Calculated properties

Crystal & System & Theory & Remark & Energy change from the stoichiometric interface (relative to O2 at 0 K, uncorrected) [eV per O added] \\
\hline
a shorted capacitor of polar (Pca21) Hf0.5Zr0.5O2 (001) between Si-ended CoSi2(001) electrodes & 8 cation planes thick, ordered alloy, fluorite-type CoSi2 strained to fit the film, abrupt single-domain model, polarization counted from cubic fluorite, with 1 O added for each outermost cation at its top interface, polarized away from the top interface & r²SCAN+rVV10 & not checked against measurements; the electrode is strained by up to 5.1%; includes any change in the interface's reconstruction & -4.47 \\